HF* → F* + H* on tetragonal MoSi2(112), Si termination, F precoverage 16.9 nm⁻², slab area 1.24 × 10⁻¹⁴ cm² per cell
functional: harmonic transition-state theory on rev-vdW-DF2
remark: this method missed its lab check on clean surfaces' barriers; the layer has a lower arrangement that the search missed; the barrier may be too high, as the path starts above the reactants' lowest state; the surface itself rearranges; the layer rearranges into a higher form than its reference, and a lower one may exist; may include a further rebuilding of the surface
log10 of the reactive sticking probability at 300 °C, assuming no blocking by the layer: -9.9